Simulation summary

1. LiGaS2 (P3m1): r2SCAN (remark: doubtful: it includes the strain energy of another functional's geometry) energy of formation -1.06 eV/atom
2. LaOH (P4/nmm, no. 129): SevenNet-l3i5 (machine-learned potential) energy of formation -2.22 eV/atom
3. SnHfSi2O8 (Immm, no. 71): LDA (remark: doubtful: it includes the strain energy of another functional's geometry) energy of formation -2.84 eV/atom
4. Zr2CAl MAX phase (P63/mmc): r2SCAN energy of formation -0.78 eV/atom
5. Ni5CoPt8Fe2 (I-42m, no. 121): SevenNet-l3i5 (machine-learned potential) energy of formation -0.08 eV/atom
6. ordered Zr0.5Ti0.5SnS4, 2D form: RPBE (remark: doubtful: it includes the strain energy of another functional's geometry) energy of formation -0.80 eV/atom
7. AlFeF5 (Immm, no. 71): PBEsol energy of formation -2.80 eV/atom
8. ordered Mg0.25Zn0.75O (P3m1, no. 156): MACE-MPA-0 (machine-learned potential) energy of formation -1.87 eV/atom
9. K12C2TeSe (P2/m): PBE+D3(BJ) (remark: doubtful: it includes the strain energy of another functional's geometry) energy of formation 0.23 eV/atom
10. Hf2Ni3Si4 (Cmce): PET-OMat-S (machine-learned potential) energy of formation -0.74 eV/atom
11. Cd3SeTe2 (Cm, no. 8): PET-OMat-S (machine-learned potential) energy of formation -0.51 eV/atom
12. ZnCd3Se2STe (Pm): PBE energy of formation -0.58 eV/atom
13. Zr3PbO8 (Cmmm, no. 65): PBE (remark: doubtful: it includes the strain energy of another functional's geometry) energy of formation -2.73 eV/atom
14. ordered Sb2Se0.5S0.5Te2, 2D form: PBEsol energy of formation -0.12 eV/atom
15. Zr2TiSnS5Se3, sheet: PBE+SOC (remark: doubtful: it includes the strain energy of another functional's geometry) energy of formation -1.13 eV/atom
16. In2GaS4 (P3m1): r2SCAN+D4 (remark: doubtful: it includes the strain energy of another functional's geometry) energy of formation -0.69 eV/atom